Simulation summary

DFT (PBEsol) gives Cu2Sn2Te3 (space group P21/c) (at 2 GPa) a longest Cu–neighbour distance in the first coordination sphere of 2.924 Å and a relative volume change of -4.540 %. r2SCAN meta-GGA predicts that orthorhombic Zr₃Fe₂Cu (space group Cmmm) (under biaxial strain of +1% in the (001) plane) has a longest Cu–neighbour distance in the first coordination sphere of 3.251 Å and a strain along the (001) plane normal of -0.712 %. r2SCAN meta-GGA predicts that wurtzite-stannite Cu2ZnGeS4 (space group Pmn21) (-0.8% uniaxial strain along [010]) has a longest Cu–neighbour distance in the first coordination sphere of 2.300 Å and a mean ε_trans of 0.231 %. HSE06 hybrid DFT gives Cu2ZnGeS2Te2 (space group C2) (+2.4% biaxial strain in the (001) plane) a longest Cu–neighbour distance in the first coordination sphere of 2.365 Å and a strain along the (001) plane normal of -2.222 %. r2SCAN+D3(BJ) gives triclinic C₁₀H₁₂Br₂CuN₄O₂ (space group P-1) a longest Cu–neighbour distance in the first coordination sphere of 2.004 Å. HSE06 hybrid DFT gives wurtzstannite Cu₂ZnSnS₄ (under biaxial strain of -2.4% in the (010) plane) a longest Cu–neighbour distance in the first coordination sphere of 2.330 Å and a strain along the (010) plane normal of 2.143 %. r2SCAN meta-GGA gives orthorhombic Cu₂SnTe₃ (space group Imm2) (under biaxial strain of +1% in the (010) plane) a longest Cu–neighbour distance in the first coordination sphere of 2.596 Å and a strain along the (010) plane normal of -0.694 %. r2SCAN meta-GGA predicts that La2Cu2Au3 (space group C2/m) (at 3 GPa) has a longest Cu–neighbour distance in the first coordination sphere of 3.453 Å and a relative volume change of -3.036 %. r2SCAN meta-GGA predicts that triclinic Pd₆CuAuIn₂ (space group P-1) (under biaxial strain of -1.6% in the (001) plane) has a longest Cu–neighbour distance in the first coordination sphere of 2.962 Å and a strain along the (001) plane normal of 1.437 %. r2SCAN meta-GGA predicts that AgCuAu2Sn2 (space group Immm) (+2% uniaxial strain along [100]) has a longest Cu–neighbour distance in the first coordination sphere of 3.002 Å and a mean ε_trans of -0.726 %. r2SCAN meta-GGA gives epsilon-Cu₃Sn (space group Pmmn) (uniaxial [010] strain of +2.4%) a longest Cu–neighbour distance in the first coordination sphere of 2.966 Å and a mean ε_trans of -0.808 %. r2SCAN meta-GGA predicts that orthorhombic CuPtNi₂Al₂ (space group Amm2) (uniaxial [001] strain of -0.8%) has a longest Cu–neighbour distance in the first coordination sphere of 2.651 Å and a mean ε_trans of 0.300 %. DFT (PBEsol) gives orthorhombic CoNiFeCu (space group Pmm2) (under biaxial strain of +1.5% in the (001) plane) a longest Cu–neighbour distance in the first coordination sphere of 2.512 Å and a strain along the (001) plane normal of -1.126 %. HSE06 hybrid DFT gives orthorhombic Cu₂TiSe₂Te (space group Imm2) (under biaxial strain of +3% in the (001) plane) a longest Cu–neighbour distance in the first coordination sphere of 2.661 Å and a strain along the (001) plane normal of -3.837 %. DFT (PBEsol) predicts that orthorhombic SrCu₂O₃ (space group Pmmn) (uniaxial [001] strain of -3%) has a longest Cu–neighbour distance in the first coordination sphere of 1.965 Å and a mean ε_trans of 0.265 %.